DFT results

At the rev-vdW-DF2 level, InGaSSe (space group Cm) (remark: without LO-TO splitting) shows a highest-frequency Γ mode without LO–TO splitting of 282 cm⁻¹. According to HSE03+SOC, LuNi2Si2 (space group I4/mmm, No. 139) (uniaxial strain ∥ [100]: +2%) has a theoretical E_gap of 0.0 eV. According to hybrid DFT (HSE06), LiCuGa2Se4 (space group I-42m) (-0.5% uniaxial strain along [100]) has a theoretical smallest direct gap of 1.606 eV, a strain energy Es of 0.073 meV atom⁻¹ and a tension-positive uniaxial stress of -0.211 GPa. According to PET-OMAD-S (machine-learned potential), CuIn3P2Se2 (space group P-4m2, No. 115) has a single-crystal elastic constant C44 of 34.75 GPa, a Poisson's ratio νH in the Hill approximation of 0.320, a speed of sound (longitudinal, polycrystalline) of 4.268 km/s, a S-wave velocity of the polycrystalline material of 2.198 km/s and an elastic Debye temperature θD of 251.5 K. According to DFT (PBEsol), CuGaSiSe4 (space group I-4) has a lowest ω_opt(Γ) (< 0 if imaginary) of 72.59 cm⁻¹, a relative permittivity εr (electronic contribution, averaged over directions) of 8.934 and a polarization-averaged long-wavelength refractive index of 2.989. According to optB86b-vdW, HfS3TeZr (space group P3m1, No. 156) (remark: doubtful: it includes the strain energy of another functional's geometry) has a formation energy of -1.5 eV/atom. According to revTPSS, N2TeZr2 (space group P63/mmc, No. 194) has a V/N of 17 Å3/atom. According to hybrid DFT (HSE06), Al4As4InSb (space group R3m, No. 160) ((11-20)-plane biaxial strain: +0.5%) has a (11-20) out-of-plane strain of -0.296 %. At the DFT (LDA) level, AgCu2Ga (space group P4/mmm, No. 123) shows a density of states N(E) averaged over approximately EF ± 0.2 eV of 0.277 states/eV per atom and a mean magnitude of the group velocity on the Fermi surface of 10.94 10⁵ m/s. According to hybrid DFT (HSE06), BInNP (space group R3m, No. 160) (at p = 15 GPa) has a theoretical smallest direct gap of 1.158 eV. At the MACE-MPA-0 (machine-learned potential) level, CuMgO2 (space group P4/mmm, No. 123) shows a lowest ω_opt(Γ) (< 0 if imaginary) of -220.9 cm⁻¹. At the DFT (r2SCAN) level, hexagonal diamond Si (space group P63/mmc, No. 194) shows a unit-cell edge length a of 3.830 angstrom, a lattice parameter c of 6.335 angstrom, a volumetric mass density of 2.318 g/cm³, a nearest-neighbor distance averaged over all atoms of 2.351 angstrom, a distance from silicon to the closest atom in its first coordination shell of 2.351 angstrom and a distance from silicon to the furthest atom in its first coordination sphere of 2.369 angstrom. In the lab, it shows a = 3.8, c = 6.28 Å (Si(IV), hexagonal hP4, 293 K, metastable phase). In the lab, Si (phase not stated) shows a density of 2.33 g/cm³ (77 K).